DFT results

We ran HSE on LuTiO3I (space group C2/m) and found that its theoretical electronic band gap of a single layer is 2.84 eV. We ran HSE on tin disulfide (SnS2) (space group P-3m1) and found that its theoretical electronic band gap of a single layer is 2.46 eV. We ran HSE on SnSiO3 (space group R-3) and found that its theoretical electronic band gap of a single layer is 4.68 eV. When TaRhTe2 (space group P21/c) is calculated with HSE, the theoretical electronic band gap of a single layer is 0.42 eV. When Mg3Si4O10(OH)2 (space group P-1) is calculated with HSE, the theoretical electronic band gap of a single layer is 7.40 eV. When PtTeBr2 (space group P-1) is calculated with HSE, the theoretical electronic band gap of a single layer is 1.74 eV. We ran r²SCAN+rVV10 on Sr6PdP (space group C2/m) and found that its theoretical electronic band gap of a single layer is 0.00 eV. We ran HSE on TlSnBr2F (space group P21/m) and found that its theoretical electronic band gap of a single layer is 3.54 eV. We ran HSE on LaAgP2Se6 (space group P-31c) and found that its theoretical electronic band gap of a single layer is 2.33 eV. When Ca(NH2SO3)2·4H2O (space group C2/c) is calculated with HSE, the theoretical electronic band gap of a single layer is 6.65 eV. We ran r²SCAN+rVV10 on MgZnF4 (space group C2/m) and found that its theoretical electronic band gap of a single layer is 6.25 eV and its theoretical Eg,dir (monolayer) is 6.27 eV. We ran r²SCAN+rVV10 on GeAsSe (space group Pnna) and found that its theoretical electronic band gap of a single layer is 2.25 eV and its theoretical Eg,dir (monolayer) is 2.29 eV. When Co2PtSe6 (space group C2/m) is calculated with r²SCAN+rVV10, the theoretical electronic band gap of a single layer is 0.00 eV. We ran r²SCAN+U+rVV10 on SnV2Br6 (space group C2/m) and found that its theoretical electronic band gap of a single layer is 2.59 eV, its theoretical Eg,dir (monolayer) is 2.68 eV and its theoretical Eg (monolayer, with SOC) is 2.56 eV. We ran r²SCAN+rVV10 on GdYBr6 (space group C2) and found that its theoretical electronic band gap of a single layer is 3.66 eV and its theoretical minimum spin-conserving direct band gap of the monolayer is 3.73 eV. We ran HSE on thulium nitrate (Tm(NO3)3) (space group P21/c) (remark: 4f levels left out) and found that its theoretical electronic band gap of a single layer is 5.36 eV. We ran HSE on KSn(C2O4)F (space group P21/c) and found that its theoretical electronic band gap of a single layer is 4.29 eV. When KAg2MnBr8 (space group P-1) is calculated with HSE, the theoretical electronic band gap of a single layer is 0.17 eV. When HfSnBr6 (space group P-31c) is calculated with HSE, the theoretical electronic band gap of a single layer is 3.61 eV. We ran HSE on GdYCBr2 (space group P3m1) and found that its theoretical electronic band gap of a single layer is 1.32 eV. We ran HSE on U(BH4)4 (space group Cmcm) and found that its theoretical electronic band gap of a single layer is 3.07 eV. When CdCoCl4 (space group C2/m) is calculated with HSE, the theoretical electronic band gap of a single layer is 4.41 eV. We ran r²SCAN+rVV10 on TaWTe4 (space group Pmn21) and found that its theoretical electronic band gap of a single layer is 0.00 eV. When Cd3SnBr8 (space group R-3m) is calculated with HSE, the theoretical electronic band gap of a single layer is 3.13 eV.